First-principles data

hexagonal AuCdSn2 (P-6m2) by SevenNet-l3i5 (machine-learned potential) -> elastic stiffness constant C44 8.40 GPa